Simulation summary

## (001)-oriented MgIn4Ga4 surface (I4/mmm, #139), 7.1 Å thin film
PET-OMat-S (machine-learned potential) results
surface energy: 0.37 J m-2

## Au2Ag7Ga2 (C2/m), (110) surface, 13.9 Å film
HSE06 hybrid DFT results
remark: doubtful: it includes the strain energy of another functional's geometry
surface energy: 0.71 J m-2

## (100)-oriented Cd2HgS2Te surface (I-4m2, #119), 4.3 Å thin film
DFT-LDA results
remark: doubtful: it includes the strain energy of another functional's geometry
surface energy: 0.40 J m-2

## (100)-oriented BaAuAl2Ge surface (I4mm, #107), 11.1 Å thin film
r2SCAN+SOC results
surface energy: 0.87 J m-2

## (001)-oriented Ti3W surface (Cmcm, #63), 4.4 Å thin film
PET-OMat-S (machine-learned potential) results
surface energy: 1.68 J m-2

## Ni2Si (Fm-3m), (111) surface, 6.1 Å film
vdW-DF3-opt1 results
remark: doubtful: it includes the strain energy of another functional's geometry
surface energy: 1.64 J m-2

## Ta4WMn5 (P4/mmm), (110) surface, 8.5 Å film
DFT (PBEsol) results
surface energy: 3.12 J m-2

## (11-20)-oriented HgAlSCl surface (P3m1, #156), 9.1 Å thin film
MACE-MPA-0 (machine-learned potential) results
surface energy: 0.16 J m-2

## (11-20)-oriented CsRbAuCl surface (R3m, #160), 9.6 Å thin film
PET-OMAD-S (machine-learned potential) results
surface energy: 0.17 J m-2

## (100)-oriented LaInOSe2 surface (P4/nmm, #129), 4.1 Å thin film
DFT-LDA results
remark: doubtful: it includes the strain energy of another functional's geometry
surface energy: 0.48 J m-2

## (001)-oriented anticotunnite Li2O surface, 5.8 Å thin film
rigid-ion Morse (force field) results
surface energy: 0.83 J m-2

## (010)-oriented Pb4SnS4Se surface (Imm2, #44), 8.9 Å thin film
HISS+SOC results
remark: doubtful: it includes the strain energy of another functional's geometry
surface energy: 0.19 J m-2

## (100)-oriented Au4Cu4In surface (I4/m, #87), 4.0 Å thin film
HSE06 hybrid DFT results
remark: doubtful: it includes the strain energy of another functional's geometry
surface energy: 1.14 J m-2

## (11-20)-oriented SrCu2Se2 surface (P-3m1, #164), 8.2 Å thin film
N12 results
remark: doubtful: it includes the strain energy of another functional's geometry
surface energy: 0.30 J m-2

## (110)-oriented InSn3Se4 surface (P4/mmm, #123), 14.8 Å thin film
r2SCAN meta-GGA results
surface energy: 0.22 J m-2

## (010)-oriented BaSrGe2 surface (Pmc2_1, #26), 12.5 Å thin film
r2SCAN+D3(BJ)-ATM results
surface energy: 0.82 J m-2